{"formula": "SnF₄ (001)", "case": "reaction Sn(DME)* + 4 F* → Sn vacancy + SnF4(DME)(g) (DME = 1,2-dimethoxyethane) at a top Sn atom (originally bonded to 6 F), simulation cell with a 1.65 nm² cross-section parallel to the surface", "xc": "rev-vdW-DF2//r²SCAN+rVV10", "remark": "not checked against measurements", "desorption energy of the volatile etch product [eV]": 3.23}